DFT results

r²SCAN predicts that a (10-14) grain boundary in Ru, second form, with S in hole 3 has a segregation energy per defect of -2.83 eV, a boundary energy of 0.278 J/m², an excess volume of 0.568 Å and a specific resistance of 0.6032 fΩ m².

LDA (VASP, on a learned potential's structure) gives a (21-30) grain boundary in Ru, second form a boundary energy of 2.14 J/m².